2-butyne adsorbed on α-cristobalite SiO2(101) with 4.9 single silanols per nm², coverage 0.61 per nm², intact by r²SCAN+rVV10 -> q_ads (Bader, net) 0.05 e, shift in the local vacuum level above the surface upon adsorption -0.20 eV
the reaction C6H6* + O* → cyclo[CCHCHCHCHCH]* + OH* on Ir(211) by harmonic transition-state theory on RPBE//rev-vdW-DF2 -> log10 of the forward rate constant in s⁻¹ at 200 °C, per site at unit coverages -7.9, log10 of the forward rate constant in s⁻¹ at 300 °C, per site at unit coverages -4.2, log10 of the forward rate constant in s⁻¹ at 400 °C, per site at unit coverages -1.6, log10 of the reverse reaction rate per site in s⁻¹ at unit coverages and 300 °C 1.9
gas-phase dissociation Ga(NEtMe)3⁻ → Ga(NEtMe)2⁻ + NEtMe by ωB97M-V//ωB97X-D3(BJ) (remark: not checked against measurements) -> ΔE of dissociation at 0 K 1.53 eV
Si(001) 2×1 surface with the first layer replaced by Ge, without co-adsorbates, reaction BH* → B* + H* (decomposition of an adsorbed fragment; the group's H moves to a surface Ge atom that is three or more bonds from its site) bridging neighbouring atoms of two dimers in one row (Ge and Ge), in-plane supercell area 2.36 nm² by RPBE//r²SCAN+rVV10 (remark: r2SCAN+rVV10 missed its lab check on barriers; a lower path may exist; a spin crossing wasn't calculated; a state with two lone dangling bonds may have a lower, spin-polarized form; the reference surface relaxed to a lower form; the surface rearranged as it relaxed) -> activation barrier 2.44 eV
clean (100) surface of TiN, tetrakis(dimethylamido)hafnium adsorbed on a full inhibitor layer of trimethoxy(propyl)silane (bound by Si(nPr)(OMe)3 → SiC5H13O2* + CH3O*; 1.7 per nm²), less one molecule per cell,, in-plane cell area 1.78 nm² by r²SCAN+rVV10 (remark: not checked against measurements; its electronic state is in doubt) -> molecular adsorption energy, E(surface + molecule) − E(surface) − E(molecule) -1.10 eV
vacancy-compensated Y-doped Pca2₁ HfO2, Y on 12.5% of cation sites and vacancies on 3.12% of O sites, cell and ions relaxed to zero stress, single Hf28Y4O62 SQS cell by PBEsol -> tr(ε^S)/3 (static, relative) 23.6, static dielectric tensor component ε_11 at fixed strain, with 1 along the long axis a 20.3, static dielectric tensor component ε_22 at constant strain 23.9, static dielectric constant parallel to the polarization axis c at constant strain 26.6
a-InGaZnO (In:Ga:Zn = 4:1:1), In atom (bonded to 6 O at 2.12 to 2.26 Å), quenched, defect-free, sample ID 3 by r2SCAN (remark: such values missed their lab check, which had only other elements; a learned potential made the glass; the sign means little, as η is near 1) -> C_Q(¹¹⁵In) 114 MHz, quadrupole asymmetry parameter η 0.91
free-electron attachment to vapor-phase AlCl3(AsH3) releasing one chlorine atom and leaving AlCl2(AsH3)⁻ as a loosely bound adduct of its fragments by CCSD(T)//ωB97X-D3(BJ) (remark: not checked against measurements) -> thermodynamic threshold energy at 0 K 3.12 eV
Σ25 (430)[001] symmetric tilt grain boundary in CsCl-type RuAl by RPBE (remark: not checked against measurements; may depend on the cell's size) -> grain boundary energy 1.325 J/m^2
corundum (aluminium oxide), Ga substitutional on Al (GaAl), defect charge q = 0, n_def = 1 × 10^20 cm^-3, orientation-averaged by r²SCAN + T-matrix and Boltzmann transport (remark: this method missed its lab check) -> phonon thermal conductivity at 300 K with the defect's mass mismatch but unchanged force constants 34.4 W/mK, lattice thermal conductivity κ_L at 300 K including only the force-constant perturbation of the defect 39.0 W/mK
aqueous oxidation of the Si-Si bond of SiF-Si across the dimer of a nine-atom cage cut from Si(100) and capped with H (a cluster model of silicon) by H2O2, stepwise oxidation mechanism, 3 additional explicit waters, etchant concentration 1 mol/L by r²SCAN-D4/SMD//B3LYP-D4 (remark: this method missed its lab check) -> Gibbs free energy of the reactant complex relative to the separated reactants at 25 °C 29.4 kJ/mol, Gibbs free energy change for forming the intermediate adduct from the separated reactants at 25 °C 47.8 kJ/mol, free energy of the second transition state (formation of the Si-O bond, cleavage of the Si-Si and O-O bonds and 2 hydrogen transfers) with respect to the isolated reactants at 25 °C 40.6 kJ/mol, ΔG of the product complex vs. separated reactants (25 °C) -479.3 kJ/mol
amorphous InGaZnO4 cooled from the melt at 3 K/ps, O atom (neighbours Ga at 1.86 Å (which has 4 O), Zn at 2.02 Å (4 O), Zn at 2.08 Å (4 O), Zn at 2.17 Å (4 O); 2.56 Å from the defect) at an O vacancy (charge +2; the missing O was bonded to 1 In and 2 Ga; nearest metals Ga at 2.4 Å, Zn at 2.7 Å, Ga at 2.7 Å, In at 2.8 Å and Zn at 2.8 Å) by LAK on r²SCAN geometries (remark: such values missed their lab check; a learned potential made the glass) -> ¹⁷O QCC (C_Q) 3.09 MHz, quadrupole asymmetry parameter η 0.62
third intermediate in the aqueous cleavage of the Nb-N bond of NbO(OH)2-NHNbO(OH)2 (a cluster model of the oxidised surface of a nitride of Nb) by H3PO4, 3 further explicit waters, etchant at 1 mol/L, a path on which the metal first binds the new group; at this point: with the bond whole and a new group other than water on the metal by ωB97M-V/SMD//B3LYP-D4 -> Wiberg bond order between the central Nb and the leaving N 0.23, q_IAO(central Nb) 1.82 e, charge of the departing N atom in the intrinsic atomic orbital basis -0.97 e
reaction Si3H8* → SiH3SiHSiH3* + H* on Ru/Si-terminated CsCl-type RuSi(110) precovered with 1.2 dmbd per nm², 1.7 nm² cell, dmbd: 2,3-dimethylbutadiene by rev-vdW-DF2 (remark: this method missed its lab check on clean surfaces' barriers; an adsorbate has partly split; it may split as it lands; the surface itself rearranges) -> intrinsic activation energy of the surface step, from the adsorbed reactant 0.77 eV
one Mo atom on free-standing monolayer 1H-MoS2 with one S vacancy in the upper face by RPBE on r²SCAN+rVV10 geometries (remark: not checked against measurements; from below, a trap on the path costs more to leave; assumes that the spin changes freely) -> out-of-plane diffusion barrier across the sheet from the top side, from the landing site 3.65 eV, bottom-to-top penetration barrier (E_b) from the as-landed adsorbed state 1.62 eV
W in place of one Zr atom 4.3 Å below the Si-terminated ZrSi2(021) surface, axes c < a < b by r²SCAN+rVV10 on rescaled rev-vdW-DF2 geometries (remark: the same calculation in rev-vdW-DF2 missed its lab check on pure metals) -> substitutional formation energy E_form (W supplied by solid tungsten, Zr removed to solid zirconium) 2.52 eV, segregation energy ΔE_seg referenced to a like site 4.6 Å beneath the surface (negative values favour this site) -0.04 eV
oxygen vacancy with incorporated nitrogen near the interface between amorphous Al2O3 and the amorphous InGa3Zn2O8 beneath it, z = 1.1 Å into amorphous InGa3Zn2O8, with z = 0 at interface 1 by r2SCAN (remark: one site in one model; a lower structure may be missing; not checked against measurements) -> E_bind of N (isolated-atom reference, positive = stable against loss of the atom), E_F at the amorphous InGa3Zn2O8 CBM 3.96 eV
β-Si3N4(0001) with 6.0 OH and 6.0 NH per nm², reaction O-H* + HfCl4 → O-HfCl3* + HCl at a full inhibitor layer of (dimethylamino)trimethylsilane (bound by SiMe3(NMe2) + H* → SiC3H9* + C2H7N; 2.0 per nm²), less one molecule per cell,, 1.50 nm² cell, gas at 10 Pa by transition-state theory on ωB97M-V//r²SCAN+rVV10 (remark: not checked against measurements; from a constrained structure, not a true saddle; the slab has a lower form; with estimated vibrations) -> log10 of the net rate per site in s⁻¹ at 150 °C, ignoring competing reactions -6.0, log10 of the net rate per site in s⁻¹ at 250 °C, ignoring competing reactions -2.4, log10 of the net rate per site in s⁻¹ at 350 °C, ignoring competing reactions 0.1
amorphous Ga2O3, O atom (bonded to 3 Ga; 2.63 Å from the defect) at an O vacancy holding one H (charge -1; as H on metal; the missing O was bonded to 3 Ga; nearest metals Ga at 1.7 Å, Ga at 1.9 Å, Ga at 2.2 Å, Ga at 2.7 Å and Ga at 3.2 Å) by r2SCAN (remark: such values missed their lab check; a learned potential made the glass; metals trap two of the electrons, and in HSE06 such forms are almost never as stable as charge +1) -> ¹⁷O QCC (C_Q) 6.73 MHz, quadrupole asymmetry parameter η 0.43
bare monoclinic WO3(001), ordered monolayer of the alcohol C4H10O (R-OH → RO* + H*, R = butyl, H* on a surface anion) by optB88-vdW on rev-vdW-DF2 geometries (remark: not checked against measurements; a small difference, which magnifies errors; at one density or more, protons moved, so the layer isn't quite the equation's product) -> differential reaction energy per molecule from 1.84 to 3.69 molecules/nm² (negative = favorable) -1.8 eV
gaseous BH2(PH3), name: dihydrido(phosphine)boron by ωB97M-V without VV10//ωB97X-D3(BJ) (remark: not checked against measurements) -> average static electronic dipole polarizability 7.62 Å^3
free-standing (111) slab of monoclinic (P21/c) Hf0.5Zr0.5O2 with 8 cation layers, Hf planes alternating with Zr planes, H2O coverage: 4 per 49 Å² cell on each face by r²SCAN+rVV10 (remark: not checked against measurements; sensitive to the arrangement of H) -> cation interlayer relaxation Δd_1,2 vs. bulk (counted from the higher-E_vac surface) 0.2 %, cation interlayer relaxation Δd_2,3 vs. bulk (counted from the higher-E_vac surface) 0.2 %, cation interlayer relaxation Δd_3,4 vs. bulk (counted from the higher-E_vac surface) 0.1 %, cation interlayer relaxation Δd_4,5 vs. bulk (counted from the higher-E_vac surface) 0.0 %, cation interlayer relaxation Δd_5,6 vs. bulk (counted from the higher-E_vac surface) 0.0 %, cation interlayer relaxation Δd_6,7 vs. bulk (counted from the higher-E_vac surface) 0.1 %
pristine Cu(111), reaction HfCp(NMe2)3 → Hf(C5H5)(NMe2)2* + NMe2* (HfCp(NMe2)3 = (cyclopentadienyl)tris(dimethylamido)hafnium) at a full inhibitor layer of 1-octanethiol (bound by OctSH → C8H17S* + ½ H2; 6.1 per nm²), less one molecule per cell,, lateral cell area 1.48 nm², under 10 Pa of gas by transition-state theory on r²SCAN+rVV10 (remark: not checked against measurements; a lower path may exist; a surface atom is drawn up, over an unknown barrier; an inhibitor lifts off the surface, over an unknown barrier; from a constrained structure, not a true saddle; includes a rearrangement of the surface; the inhibitors move aside, over an unknown barrier; with estimated vibrations) -> log10(ν / s⁻¹) of the reaction out of the adsorbed state at 250 °C 9.8, log10 of the surface reaction rate constant relative to the adsorbed state, k in s⁻¹, T = 250 °C -57.0
WH(O)2Cl···AlH2Cl product complex formed by gas-phase ligand exchange between WO2Cl2 and AlH3, in the singlet electronic state by r²SCAN-D4//ωB97X-D3(BJ) (remark: not checked against measurements) -> enthalpy change from the free reactants at 298 K -151.4 kJ/mol